First-principles data

## HfZrV2Re2 (space group Pmma), 2 + 2 superlattice
DFT (PBEsol) results
mean atomic volume: 16.4 Å³ per atom

## SrPbPI, 2D form, double layer, interlayer rotation 180°, Pb at the Sr top site
DFT-LDA results
interlayer binding energy Eb of the two sheets: 0.202 J m-2

## Bi2Se3, 2D form, bilayer, parallel stacking, Se over Bi
PBE+D4 results
CBM depth below vacuum: 5.02 eV

## trigonal Sn2S2TeSe (space group P3m1, #156), 2:2 superlattice
PBE+D3(BJ) results
N(E) within ~0.4 eV of EF: 0.258 states/eV per atom

## ZrTiCl8 (space group P2), 1 + 1 superlattice
MACE-MPA-0+D3(BJ) (machine-learned potential) results
E_f: -1.88 eV atom⁻¹

## tetragonal La2SbF2Br (space group P4mm, #99)
SevenNet-0 (machine-learned potential) results
remark: doubtful: it relaxed to a cell whose proportions differ from the given one's by over 8%
mean atomic volume: 23.4 Å³ per atom

## monoclinic CoNiAgCuSn4 (space group Pm, #6), 2:2 superlattice
r2SCAN+rVV10 results
remark: doubtful: it includes the strain energy of another functional's geometry
E_f: -0.01 eV atom⁻¹

## CrPI, 2D form, bilayer, parallel stacking, P over Cr
DFT-LDA results
total magnetic moment per atom: 0.65 μB per atom

## NbSiC2 (space group P63mc)
PET-OMAD-S (machine-learned potential) results
elastic stiffness c44: 47.50 GPa
Γ-point frequency of the computational cell's topmost phonon branch: 717.4 cm-1

## SnZnTe2, sheet, two layers, turned 180°, Te over a hollow
PBE+D3(BJ) results
interlayer binding energy Eb of the two sheets: 0.356 J m-2

## monoclinic MgZnSi2O6 (space group Cm, #8), 1:1 superlattice
revPBE results
mean atomic volume: 10.0 Å³ per atom

## InGaS2, 2D form, bilayer, 180° twist, S on top of S
HSE06@PBE results
computed electronic band gap: 2.37 eV

## tetragonal Rb4KNaAu2O2 (space group P4/mmm, #123), 1:1 superlattice
DFT (PBEsol) results
density: 4.657 g/cc
mean nearest-neighbour distance: 2.769 angstrom
cell parameter a: 5.552 angstrom
unit cell dimension c: 9.601 angstrom
average distance from K to its 2 nearest neighbors: 2.579 angstrom
average distance from Na to its 2 nearest neighbors: 2.222 angstrom

## trigonal MoVS2TeSe (space group P3m1, #156), 2:2 superlattice
DFT-LDA results
N(E) within ~0.4 eV of EF: 0.430 states/eV per atom
spin polarization near the Fermi level: -10.61 %
maximum local spin moment: 0.577 μ_B

## orthorhombic TaNbCN (space group Pmm2, #25), 2:2 superlattice
MACE-MPA-0 (machine-learned potential) results
E_f: -0.62 eV atom⁻¹

## orthorhombic HfZrN (space group Cmmm, #65), 1:1 superlattice
SevenNet-l3i5 (machine-learned potential) results
bulk elastic modulus: 172 GPa

## trigonal In2GaAs2Sb (space group P3m1, #156)
DFT (PBEsol) results
N(E) within ~0.4 eV of EF: 0.081 states/eV per atom

## GeBi2Te4, 2D form, bilayer, 180° twist, Te above subsurface Te
rev-vdW-DF2 results
remark: doubtful
E_vac − E_VBM: 5.04 eV

## orthorhombic Cd2ZnS2Te (space group Imm2, #44)
DFT (PBE) results
computed electronic band gap: 0.48 eV

## ScGaIn2O6 (space group P-3m1), 2 + 2 superlattice
SevenNet-l3i5+D3(BJ) (machine-learned potential) results
Voigt–Reuss–Hill shear modulus: 62.24 GPa
VRH Young's modulus: 165.0 GPa
VRH Poisson's ratio: 0.326
longitudinal acoustic velocity (polycrystalline average): 6.393 km s⁻¹
transverse sound velocity vt of the polycrystalline aggregate: 3.250 km s⁻¹
elastic-constant Debye temperature TD: 468.4 K

## CsCl-type CuPd, 1:1 superlattice
RPBE results
free-carrier plasma energy averaged over all directions: 5.716 eV
(ρλ)_avg over directions: 9.624 10⁻¹⁶ Ω m²

## CoCuAs2P2 (space group P-1), 2 + 2 superlattice
DFT (PBE) results
N(E) within ~0.4 eV of EF: 0.324 states/eV per atom

## trigonal YAlN2 (space group P3m1, #156)
PET-MAD-S 1.6 (machine-learned potential) results
bulk elastic modulus: 138 GPa

## tetragonal Al2Ga2P2AsSb (space group P-4, #81), 2:2 superlattice
RPBE+D3 results
hole effective mass mh* harmonically averaged over directions: 0.216 m₀

## MoTe2, 2D form
vdW-DF-cx results
E_vac − E_VBM: 5.00 eV

## orthorhombic HfGeSi (space group F222, #22)
revPBE results
mean atomic volume: 17.5 Å³ per atom

## MoS2, 2D form, untwisted bilayer, S facing a hollow of the other layer
rev-vdW-DF2 results
remark: doubtful
E_vac − E_VBM: 5.55 eV

## trigonal Ni2SnBi (space group P-3m1, #164), 2:2 superlattice
DFT (PBEsol) results
E_f: -0.17 eV atom⁻¹

## tetragonal AlAg (space group P4/mmm, #123), 3:3 superlattice
DFT (PBE) results
density: 6.557 g/cc
mean nearest-neighbour distance: 2.836 angstrom
cell parameter a: 2.871 angstrom
unit cell dimension c: 12.43 angstrom
average distance from Al to its 12 nearest neighbors: 2.874 angstrom
average distance from Ag to its 12 nearest neighbors: 2.909 angstrom

## orthorhombic Mn2AsP (space group Pmc21, #26), 1:1 superlattice
DFT-LDA results
N(E) within ~0.4 eV of EF: 0.666 states/eV per atom
spin polarization near the Fermi level: -34.88 %
maximum local spin moment: 1.463 μ_B

## LaCeBr6 (space group P-6)
rSCAN results
maximum local spin moment: 0.990 μ_B

## monoclinic NaLiAs2Se4 (space group Cm, #8), 2:2 superlattice
MS2 results
remark: doubtful
hole effective mass mh* harmonically averaged over directions: 0.637 m₀